Al<sub>2</sub>S<sub>2</sub>Se (Imm2)
functional: DFT (PBEsol)
incompressibility: 33 GPa

K3AuC4N4 (R3c)
functional: DFT (PBEsol)
incompressibility: 15 GPa

ZrNaAsO<sub>5</sub> (C2/c)
functional: SevenNet-0 (machine-learned potential)
incompressibility: 56 GPa

RhRbSe<sub>2</sub> (R3m)
functional: PET-MAD-S 1.6+D3(BJ) (machine-learned potential)
incompressibility: 60 GPa

CdMgSSe (P6<sub>3</sub>mc)
functional: DFT (PBEsol)
incompressibility: 53 GPa

Ba<sub>2</sub>GeO<sub>4</sub> (Ama2)
functional: SevenNet-l3i5 (machine-learned potential)
incompressibility: 62 GPa

Ti<sub>4</sub>B<sub>2</sub>PSe (P-6m2)
functional: MACE-MPA-0 (machine-learned potential)
incompressibility: 141 GPa

Zn<sub>4</sub>PdIr<sub>2</sub> (I4/mmm)
functional: PET-OMAD-S (machine-learned potential)
incompressibility: 164 GPa

Hf<sub>3</sub>S<sub>3</sub>SeTe<sub>2</sub> (P31m)
functional: rVV10
incompressibility: 33 GPa

Sc<sub>3</sub>H<sub>2</sub>FBr<sub>3</sub>I<sub>3</sub> (Cm)
functional: HSE06+D3(BJ)
incompressibility: 37 GPa

PbFe<sub>2</sub>Ti (Fm-3m)
functional: DFT (PBEsol)
incompressibility: 191 GPa

RbCN (Pmmn)
functional: DFT (PBEsol)
incompressibility: 15 GPa